Simulation summary

According to DFT (r2SCAN), a Ga atom (bonded to 4 O; 2.27 Å from the defect) at interstitial H (charge +1; as a hydroxyl; nearest metals Ga at 2.3 Å, Ga at 2.4 Å, Zn at 2.6 Å, Zn at 2.6 Å and Ga at 2.9 Å) in non-crystalline InGaZnO4 (remark: not checked against measurements; a learned potential made the glass; without the cell's charged background, about 0.2 eV higher per unit of positive charge; with the core hole its sign may differ) has an initial-state Ga 1s binding-energy shift (relative to its element's mean in the defect-free film) of 0.04 eV and an initial-state Ga 1s binding-energy shift (relative to the same atom without the defect) of 0.22 eV.
According to optB88-vdW//rev-vdW-DF2, cyclo[CCH(O)CH2CH2CCHCH2CH]* + O* → cyclo[CCH(O)CH2CH2CCHCHCH]* + OH* on Rh(211) (remark: the same calculation in rev-vdW-DF2 missed its lab check) has an activation barrier from the separately adsorbed reactants of 1.47 eV.